3C-silicon carbide in F4̄3m, no. 216, Br_C center, 1E20 defects/cc, defect charge +3, free-carrier scattering off
functional: r²SCAN + T-matrix and Boltzmann transport
remark: this method missed its lab check on dopants that give free carriers; the defect's scattering is probably a little low; may not be converged in the phonon mesh
lattice thermal conductivity at 300 K (with only the defect's force-constant change): 302 W/(m K)